DFT results

tetragonal Ag9AlZn2 in No. 123 was studied in r2SCAN, where its mean interband ε″ (800–2500 nm) equals 21.
Within r2SCAN, tetragonal AgBa4P in No. 123 is found to have a mean interband ε″ (800–2500 nm) of 15.
orthorhombic GaPSc2 in No. 63 was studied in r2SCAN, where its mean interband ε″ (800–2500 nm) equals 10.
orthorhombic B4Fe2Mg in No. 71 was studied in r2SCAN, where its mean interband ε″ (800–2500 nm) equals 34.
Ce2TaMoN6 in P21/c was studied in r2SCAN, where its mean interband ε″ (800–2500 nm) equals 12.
tetragonal Ag2Mg3 in No. 139 was studied in r2SCAN, where its mean interband ε″ (800–2500 nm) equals 16.
tetragonal Mg4Pd5Pt4 in No. 87 was studied in r2SCAN, where its mean interband ε″ (800–2500 nm) equals 50.
Within r2SCAN, Sr2Zn4GaSn3 in P-4m2 is found to have a mean interband ε″ (800–2500 nm) of 17.